Ho8Cr7O28(NO4) (I222); r2SCAN+U; ρ_calc: 6.03 g/cm^3; E_hull (compound itself excluded from the hull): 41 meV/atom